{"formula": "Si44N62H26 model of a-SiN:H with 20% hydrogen content", "case": "reaction Si-N + CH3OH → Si-OCH3 + H-N of one molecule with one Si-N bond, at one 1.79 Å bond picked for a low transition state, with the attacked Si bonded to 1 H and 3 N, and the leaving N to 1 H and 2 Si at angles of 119° and 126° to the bond", "xc": "r²SCAN+rVV10", "remark": "this method missed its lab check on reaction energies; the glass is a bond-switching model; includes a lasting rearrangement of the glass", "Δ_rE relative to the infinitely separated molecule and glass, negative if exoergic [eV]": -0.91}
{"formula": "surface reaction Si2H6* + F* → SiH3SiH2* + HF* on the Ru/Si-terminated (110) surface of CsCl-type RuSi", "xc": "rev-vdW-DF2", "remark": "not checked against measurements; an adsorbate has partly split; a bond is so stretched that an adsorbate may be little more than its pieces", "reaction energy with each species adsorbed separately [eV]": 0.98}
{"formula": "the reaction cyclo[C(CHCH2)CHCHCHCH]* → cyclo[C(CHCH)CHCHCHCH]* + H* on Rh(211)", "xc": "optB88-vdW//rev-vdW-DF2", "remark": "not checked against measurements", "reaction energy with each species adsorbed separately [eV]": 0.36}
{"formula": "β-Si3N4(0001) with 6.0 OH and 6.0 NH per nm²", "case": "reaction Ru(dmbd)(CO)3 → Ru(dmbd)(CO)2* + CO (Ru(dmbd)(CO)3 = tricarbonyl(2,3-dimethylbutadiene)ruthenium), 1.50 nm² cell", "xc": "r²SCAN+rVV10", "remark": "not checked against measurements; the slab has a lower form", "reaction energy from the separated reactants to the adsorbed products [eV]": 0.67, "overall reaction energy, separated reactants to separated products [eV]": 0.83, "energy required to desorb the gaseous product [eV]": 0.16}